Within DFT (r2SCAN), an O atom (bonded to 3 Ga; to 1 In and 3 Ga without the defect; 3.18 Å from the defect) at an O vacancy (charge +2; the missing O was bonded to 1 In and 2 Ga; nearest metals Ga at 2.3 Å, Ga at 2.4 Å, In at 2.6 Å, Zn at 2.8 Å and Ga at 3.1 Å) in amorphous In-Ga-Zn oxide (In:Ga:Zn = 2:3:1) (remark: such values missed their lab check; a learned potential made the glass; includes a lasting rearrangement of the glass) is found to have a C_Q (e²qQ/h) of ¹⁷O of 4.07 MHz and a quadrupolar asymmetry parameter η_Q of 0.11.

Within HSE06 on r2SCAN geometries, an O atom (bonded to 1 In and 2 Ga at 1.84 to 2.40 Å) in amorphous In-Ga oxide (In:Ga = 1:5) (defect-free, quenched sample 4) (remark: such values missed their lab check; a learned potential made the glass) is found to have a C_Q (e²qQ/h) of ¹⁷O of 5.20 MHz.